First-principles data

Crystal	Space group	Case	Theory	Energy relative to the unstrained cell [meV/atom]	Mean in-plane stress, positive in tension [GPa]
As3In4Sb	R3m, no. 160	-0.5% biaxial strain in the (0001) plane	r2SCAN+SOC	0.526	-0.564
AlInP2	I-42d, no. 122	+3% biaxial strain in the (001) plane, other dimensions held	DFT (PBEsol)	19.69	4.518